ZrGe (zirconium monogermanide) [Cmcm] was studied in r2SCAN+rVV10, where its magnetic moment per atom equals 0.0 μB/atom. Within r²SCAN, the (010) surface of Mg2WMoN4 [Pbcm] is found to have an E$_{surf}$ of 2.7 J/m^2. Within HSE06, Na6BiTaO8 [P2] is found to have a calculated E$_g$ of 3.6 eV. Within r2SCAN+U, CrTi$_{23}$O$_{48}$ [Cm] is found to have a formation energy per atom of -3.2 eV atom⁻¹. Hf$_5$Si$_3$ [I4/mcm] was studied in r²SCAN, where its formation energy per atom equals -0.7 eV atom⁻¹. In experiments on Hf5Si3 (P63/mcm), the formation enthalpy is -559 kJ/mol (298 K). Ca$_3$As$_2$S$_6$ [P$\bar{1}$] was studied in r²SCAN, where its electron DOS mass equals 1.18 m0, its hole density-of-states effective mass equals 0.84 m0, its smallest vertical gap to the next band up among states near the conduction band edge equals 0.35 eV, its electron effective mass in the lightest direction equals 0.53 m0, its effective electron mass m$_n$* in the direction of largest mass equals 5.09 m0 and its splitting between the spin-up and spin-down conduction band minima equals 0.00 eV. spinel magnesium orthosilicate was studied in r2SCAN0, where its calculated E$_g$ equals 8.5 eV. In the lab, Mg2SiO4 (forsterite, Pnma) shows a band gap of 8.7 eV (300 K, normal-incidence specular reflectance). AgGaSi$_3$H$_2$Cl$_3$ [P$\bar{1}$] was studied in derived from a search for surface states (r2SCAN), where its surface-to-bulk band gap ratio (semilocal DFT) equals 100 %. Within r²SCAN, LiCdInI$_4$ [Pnma] is found to have a mass density of 4.95 g cm⁻³, an energy above the convex hull of competing phases of 28 meV/atom and an E$_{coh}$ of 2.27 eV atom⁻¹. Within r2SCAN+rVV10, Cs$_2$AgH$_2$I$_2$F$_3$ [C2] is found to have a magnetic moment per atom of 0.0 μB/atom. Within BEEF-vdW, NaGdOs3Si3 [P4/nmm] is found to have a volume per atom of 18 A^3/atom. Within r2SCAN+U, CoCrO$_3$ [R$\bar{3}$] is found to have a magnetic moment per atom of 0.0 μB/atom. A (010)-oriented surface of K$_2$La(NO$_3$)$_5$·2H$_2$O [Fdd2] was studied in r²SCAN, where its E$_{surf}$ equals 0.2 J/m^2. Ba$_8$Ga$_4$HfTiTe$_2$O$_{24}$ [C2/m] was studied in r²SCAN, where its magnetic moment per atom equals 0.0 μB/atom. Na2Ba4C12H7 [P-3m1] was studied in r2SCAN+rVV10, where its formation energy per atom equals -0.3 eV atom⁻¹. Within derived from HSE06, and from the study of self-trapping (r2SCAN+rVV10, with the carrier's self-interaction removed), with any spin-orbit correction, K$_2$CN$_2$ (potassium cyanamide) [C2/m] is found to have a calculated conduction band minimum relative to the small hole polaron level, with any spin-orbit correction to E$_g$ of 3.53 eV. CaTiF$_5$ [C2/c] was studied in r2SCAN+U+rVV10, where its calculated E$_g$ equals 2.1 eV. Within r²SCAN, Zr$_{19}$Te$_{36}$ [P$\bar{3}$m1] is found to have a volume per atom of 31 A^3/atom. Within r²SCAN, Ca$_5$Pd$_{24}$Ag$_2$Tl [Cmmm] is found to have a volume per atom of 17 A^3/atom. Ni$_8$IrAl$_8$Si$_2$ [R$\bar{3}$m] was studied in r²SCAN, where its volume per atom equals 12 A^3/atom. Pd$_5$B [P2$_1$/c] was studied in r²SCAN, where its bulk modulus B$_0$ equals 173 GPa. Within r²SCAN, Ti$_2$CoPd$_5$ [Pmmm] is found to have a mass density of 9.98 g cm⁻³, an energy above the convex hull of competing phases of 49 meV/atom, an E$_{coh}$ of 4.86 eV atom⁻¹ and a D(E$_F$) of 0.40 per eV per atom. Within HSE06, La$_3$ThW$_6$O$_{24}$ [P1] (no spin) is found to have a volume per atom of 15 A^3/atom. A (221)-oriented surface of MgPd$_2$Al [Fm$\bar{3}$m] was studied in r²SCAN, where its E$_{surf}$ equals 1.4 J/m^2.